Within RPBE, S_W at the (112)[1-10] symmetric tilt grain boundary in C11b WSi2 (one impurity atom per 0.82 nm²) (remark: not checked against measurements; the solute relaxes over 1 Å off that site) is found to have a segregation energy from a substitutional site in bulk WSi2 (negative if bound) (most stable site) of -1.90 eV.